## Np2Te3 in R-3m
r²SCAN+rVV10 results
formation energy: -1.2 eV per atom

## rhombohedral SmGaO₃ in R3̄c, #167
DFT (r2SCAN) results
formation energy: -2.9 eV per atom

## triclinic VSbO₅ in P1̄, #2
DFT (r2SCAN) results
formation energy: -2.0 eV per atom

## orthorhombic Be₁₂Hf₁₃Te₁₂ in Pmmn, #59
r²SCAN+rVV10 results
formation energy: -0.6 eV per atom

## tetragonal SrPbBi₂ in P4/mmm, #123
r²SCAN+rVV10 results
formation energy: -0.5 eV per atom

## ZnTa2O4 in P63/mmc
DFT (r2SCAN) results
formation energy: -2.2 eV per atom

## orthorhombic Co₄Ni₄PtAl in Cmmm, #65
DFT (r2SCAN) results
formation energy: -0.2 eV per atom

## trigonal Li₅Ta₂₄Se₄₉ in P3m1, #156
r²SCAN+rVV10 results
formation energy: -1.0 eV per atom